TaPaNa$_{2}$O$_{6}$ (space group P2$_{1}$/c, No. 14) / HSEsol / computed direct band gap: 5.28 eV / computed band gap with SOC: 4.94 eV / volumetric mass density: 7.19 g/cc / energy above the convex hull of competing phases: 40 meV/atom